First-principles data

Formula; Symmetry; Case; Method; Result
Li3LuAs2; P-3m1; temperature: 300; DFT-r2SCAN; "r2SCAN Boltzmann-transport lattice thermal conductivity κ_l along the best-conducting direction at room temperature 3.93 W/mK; lattice thermal conductivity along the least conductive direction at room temperature (BTE, r2SCAN) 3.76 W/mK; lattice thermal conductivity anisotropy ratio κ_max/κ_min at room temperature (BTE, r2SCAN) 1.05; r2SCAN-BTE orientationally averaged lattice thermal conductivity at room temperature in the isotopically pure limit 3.91 W/mK; mode-averaged phonon linewidth normalized by frequency at room temperature with the r2SCAN meta-GGA 2.4 %; fraction of the phonon thermal conductivity carried by interband tunneling at room temperature (r2SCAN BTE) 4 %"
Cs4HgP2; R-3m; temperature: 300; r2SCAN+rVV10; "r2SCAN Boltzmann-transport lattice thermal conductivity κ_l along the best-conducting direction at room temperature 0.79 W/mK; lattice thermal conductivity along the least conductive direction at room temperature (BTE, r2SCAN) 0.68 W/mK; lattice thermal conductivity anisotropy ratio κ_max/κ_min at room temperature (BTE, r2SCAN) 1.16; r2SCAN-BTE orientationally averaged lattice thermal conductivity at room temperature in the isotopically pure limit 0.76 W/mK; average relative linewidth ⟨Γ/ω⟩ at room temperature from the r2SCAN phonon Boltzmann equation 3.4 %; phonon mean free path at 50% cumulative lattice thermal conductivity at room temperature (BTE, r2SCAN) 11.9 nm"
geikielite (MgTiO3); R-3; temperature: 300; DFT-r2SCAN; "r2SCAN Boltzmann-transport lattice thermal conductivity κ_l along the best-conducting direction at room temperature 12.27 W/mK; r2SCAN-BTE orientationally averaged lattice thermal conductivity at room temperature in the isotopically pure limit 12.12 W/mK; proportion of heat-carrying phonon scattering due to four-phonon interactions in an r2SCAN BTE calculation at room temperature 5 %; phonon mean free path at 50% cumulative lattice thermal conductivity at room temperature (BTE, r2SCAN) 44.9 nm"
orthorhombic MgGeN2; -; temperature: 300; r2SCAN+rVV10; "r2SCAN Boltzmann-transport lattice thermal conductivity κ_l along the best-conducting direction at room temperature 71.20 W/mK; r2SCAN-BTE orientationally averaged lattice thermal conductivity at room temperature in the isotopically pure limit 73.56 W/mK; proportion of heat-carrying phonon scattering due to four-phonon interactions in an r2SCAN BTE calculation at room temperature 2 %; phonon mean free path at 50% cumulative lattice thermal conductivity at room temperature (BTE, r2SCAN) 285.4 nm"
TiLi4SiO6; Cm; temperature: 300; DFT-r2SCAN; "r2SCAN Boltzmann-transport lattice thermal conductivity κ_l along the best-conducting direction at room temperature 11.10 W/mK; r2SCAN-BTE orientationally averaged lattice thermal conductivity at room temperature in the isotopically pure limit 9.29 W/mK; proportion of heat-carrying phonon scattering due to four-phonon interactions in an r2SCAN BTE calculation at room temperature 8 %; phonon mean free path at 50% cumulative lattice thermal conductivity at room temperature (BTE, r2SCAN) 35.0 nm"
Ba2OsN4; P21/m; temperature: 300; DFT-r2SCAN; "r2SCAN Boltzmann-transport lattice thermal conductivity κ_l along the best-conducting direction at room temperature 1.21 W/mK; lattice thermal conductivity along the least conductive direction at room temperature (BTE, r2SCAN) 0.85 W/mK; lattice thermal conductivity anisotropy ratio κ_max/κ_min at room temperature (BTE, r2SCAN) 1.43; r2SCAN-BTE orientationally averaged lattice thermal conductivity at room temperature in the isotopically pure limit 1.08 W/mK; mode-averaged phonon linewidth normalized by frequency at room temperature with the r2SCAN meta-GGA 4.5 %; wave-like tunneling fraction of the lattice thermal conductivity at room temperature calculated with r2SCAN 15 %"
PdSm2BaO5; P4/mbm; temperature: 300; DFT-r2SCAN; "r2SCAN Boltzmann-transport lattice thermal conductivity κ_l along the best-conducting direction at room temperature 3.63 W/mK; r2SCAN-BTE orientationally averaged lattice thermal conductivity at room temperature in the isotopically pure limit 3.27 W/mK; proportion of heat-carrying phonon scattering due to four-phonon interactions in an r2SCAN BTE calculation at room temperature 10 %; phonon mean free path at 50% cumulative lattice thermal conductivity at room temperature (BTE, r2SCAN) 11.5 nm"
K2NiF4-type ZrBa2O4; -; -; DFT-r2SCAN; "r2SCAN Boltzmann-transport lattice thermal conductivity κ_l along the best-conducting direction at room temperature 3.93 W/mK; phonon mean free path at 50% cumulative lattice thermal conductivity at room temperature (BTE, r2SCAN) 10.8 nm; r2SCAN-BTE orientationally averaged lattice thermal conductivity at room temperature in the isotopically pure limit 3.63 W/mK; proportion of heat-carrying phonon scattering due to four-phonon interactions in an r2SCAN BTE calculation at room temperature 18 %"
alpha-OsP4; -; temperature: 300; DFT-r2SCAN; "r2SCAN Boltzmann-transport lattice thermal conductivity κ_l along the best-conducting direction at room temperature 25.45 W/mK; r2SCAN-BTE orientationally averaged lattice thermal conductivity at room temperature in the isotopically pure limit 21.64 W/mK; proportion of heat-carrying phonon scattering due to four-phonon interactions in an r2SCAN BTE calculation at room temperature 2 %; phonon mean free path at 50% cumulative lattice thermal conductivity at room temperature (BTE, r2SCAN) 168.7 nm"
CoSb3 skutterudite; -; -; DFT-r2SCAN; "r2SCAN Boltzmann-transport lattice thermal conductivity κ_l along the best-conducting direction at room temperature 12.66 W/mK; phonon mean free path at 50% cumulative lattice thermal conductivity at room temperature (BTE, r2SCAN) 196.6 nm; r2SCAN-BTE orientationally averaged lattice thermal conductivity at room temperature in the isotopically pure limit 12.80 W/mK; proportion of heat-carrying phonon scattering due to four-phonon interactions in an r2SCAN BTE calculation at room temperature 3 %"
orthorhombic AlYO3; -; temperature: 300, grain: 20; DFT-r2SCAN; "r2SCAN Boltzmann-transport lattice thermal conductivity κ_l along the best-conducting direction at room temperature 12.39 W/mK; r2SCAN-BTE orientationally averaged lattice thermal conductivity at room temperature in the isotopically pure limit 11.40 W/mK; proportion of heat-carrying phonon scattering due to four-phonon interactions in an r2SCAN BTE calculation at room temperature 3 %; phonon mean free path at 50% cumulative lattice thermal conductivity at room temperature (BTE, r2SCAN) 86.4 nm"
PtRaF6; R-3; temperature: 300; DFT-r2SCAN; "r2SCAN Boltzmann-transport lattice thermal conductivity κ_l along the best-conducting direction at room temperature 3.96 W/mK; lattice thermal conductivity along the least conductive direction at room temperature (r2SCAN) 1.91 W/mK; lattice thermal conductivity anisotropy κ_max/κ_min at room temperature (r2SCAN) 2.1; r2SCAN-BTE orientationally averaged lattice thermal conductivity at room temperature in the isotopically pure limit 2.59 W/mK; mode-averaged phonon linewidth normalized by frequency at room temperature with the r2SCAN meta-GGA 2.6 %; fraction of the phonon thermal conductivity carried by interband tunneling at room temperature (r2SCAN BTE) 5 %"